Calculated properties

PBEsol+D3(BJ) gives gallium(III) selenide (Ga2Se3) in R-3c, #167 a DOS at the Fermi level of 0.017 states/eV per atom. PBE gives Cu3AsSe2S2 in Cmm2, #35 (remark: without LO-TO splitting) a maximum zone-center phonon frequency (no LO-TO splitting) of 315 1/cm. PBEsol gives a two-dimensional crystal of cobalt(II) bromide (CoBr2) (with the lattice vectors of CoCl2) a work function Φ of 5.41 eV. MACE-MPA-0 (machine-learned potential) predicts that SnZnO2 in C2/m, #12 has a volume per atom of 14.1 Å³/atom.